Simulation summary

HSE06 hybrid DFT predicts that Cu substituting for Pd (site 2 of 4) in Pd9AgSn2 in P4/mmm (1 in 18) has a density of states within about 0.4 eV of the Fermi level of 0.426 states/eV per atom.
LAK predicts that ordered NaSbSe$_{0.5}$S$_{1.5}$ in Pm, no. 6 (remark: doubtful: it includes the strain energy of another functional's geometry) has an energy of mixing from NaSbSe2 and NaSbS2 in the R-3m structure of -17.59 meV/atom.